LAK ΔSCF on r2SCAN geometries gives an In atom (with a share of the trapped electrons; neighbours O at 2.11, 2.12, 2.19 and 2.36 Å; nearest metal In at 3.07 Å; 1.75 Å from the defect) at an O vacancy (charge 0; the missing O was bonded to 3 In and 1 Ga; nearest metals In at 1.8 Å, In at 2.0 Å, In at 2.2 Å, Ga at 2.4 Å and Ga at 3.3 Å) in amorphous InGaZnO₄ (remark: not checked against measurements; a learned potential made the glass) a core-level In 3d binding-energy shift (relative to its element's mean in the defect-free film) of -0.27 eV.